Computed values

formula & space group & system & theory & polycrystalline transverse sound velocity [km/s] & θD from elastic constants [K] \\
\hline
Fe₂PtNiN & P4/mmm & external pressure of 10 GPa & GGA-PBEsol & 3.096 & 472.2 \\
Ti₂WMn₃ & P4/mmm & - & GGA-PBEsol & 3.224 & 458.8 \\